| formula | space group | method | remark | result |
|---|---|---|---|---|
| C16H18Cs2N4O12V2 | P-1, No. 2 | HSE06 | - | theoretical minimum vertical gap between the valence and conduction bands 2.64 eV; theoretical fundamental gap including spin–orbit effects 2.46 eV |
| CaTi3B4O12 | C2, No. 5 | r²SCAN+U | - | E_form -3.02 eV/atom |
| C6H16Br4Cu2N2 | P21/c, No. 14 | r²SCAN+rVV10 | - | G 7.4 GPa; Young's modulus E 20.0 GPa; Poisson's ratio ν 0.34; volumetric mass density 2.88 g cm⁻³; bulk modulus (K) 21.0 GPa; AU 4.1 |
| Cu3Al | P4/mmm | r2SCAN | - | elastic constant C11 167 GPa; elastic constant C12 152 GPa; elastic constant C13 138 GPa; elastic constant C33 174 GPa; elastic constant C44 98.4 GPa; elastic constant C66 104 GPa |
| AuAgCs4Sb2 | C2/m, No. 12 | r²SCAN+rVV10 | - | minimum Au–Sb interatomic distance 2.66 Å; minimum Ag–Sb interatomic distance 2.68 Å; minimum Cs–Au interatomic distance 3.78 Å |
| Ba3CaFe2O9 | P63/mmc | r²SCAN+U | - | theoretical minimum vertical gap between the valence and conduction bands 1.80 eV |
| Sn3Ir4NiLa2 | P-4m2, No. 115 | r2SCAN | - | DOS(EF) (with SOC) 0.58 per eV per atom |
| Y3Cu4Sn2Si2 | Immm | r2SCAN | metallic, and in good metals electrons carry most of the heat | B/G 1.50; longitudinal sound velocity vL 5.38 km s⁻¹; shear-wave speed cs 3.19 km s⁻¹; Debye velocity 3.54 km s⁻¹; θD 397 K; κ_min 0.93 W/m-K |
| AuAg4Pd | C2/m, No. 12 | r2SCAN | - | avg. Bader vol. (Pd) 17.0 Å^3; avg. Bader vol. (Ag) 16.2 Å^3; avg. Bader vol. (Au) 19.4 Å^3 |
| CuNi4Y2Sb3 | P-4m2, No. 115 | r2SCAN | - | electric field gradient Vzz at Y -1.46 ×10²¹ V/m²; electric field gradient asymmetry η at the yttrium nucleus 0.33; electric field gradient Vzz at Cu 0.79 ×10²¹ V/m²; electric field gradient asymmetry η at the copper nucleus 0.00; magnitude of the Cu quadrupole coupling constant 4.23 MHz; highest Cu NQR frequency 2.11 MHz |
| Zn2Mg7Ba3 | R-3m, No. 166 | r2SCAN | - | width of the hyperbolic region 0.00 eV; mean interband ε″ (800–2500 nm) 40 |
| Ba2ScO3F | P4/nmm | r2SCAN | - | elastic constant C11 163 GPa; elastic constant C12 66.1 GPa; elastic constant C13 59.8 GPa; elastic constant C33 134 GPa; elastic constant C44 32.6 GPa; elastic constant C66 66.7 GPa |
| ordered Sr0.5Ca0.5Pd2Sn | P-6m2, No. 187 | r2SCAN | - | electric field gradient Vzz at Sr -7.05 ×10²¹ V/m²; electric field gradient asymmetry η at the strontium nucleus 0.00; magnitude of the Sr quadrupole coupling constant 52.0 MHz; highest Sr NQR frequency 8.66 MHz; electric field gradient Vzz at Ca -2.54 ×10²¹ V/m²; electric field gradient asymmetry η at the calcium nucleus 0.00 |
| CuIn4 | I4/mmm | r2SCAN | - | interband imaginary permittivity ε″ at 0.5 eV 92; interband imaginary permittivity ε″ at 0.75 eV 82; interband imaginary permittivity ε″ at 1 eV 55; interband imaginary permittivity ε″ at 1.25 eV 39; interband imaginary permittivity ε″ at 1.5 eV 47; interband imaginary permittivity ε″ at 2 eV 20 |
| Fe3Pd13 | Amm2 | r2SCAN | - | Fermi-level DOS projected onto Fe 3d orbitals (per eV per Fe atom) 0.61; Fermi-level DOS projected onto Pd 4d orbitals (per eV per Pd atom) 0.48 |
| KGdZnTe3 | Cmcm | r²SCAN+rVV10 | - | m*h,a 0.20 mₑ; hole effective mass along the b axis 1.8 mₑ; effective mass of holes in the c direction 2.4 mₑ |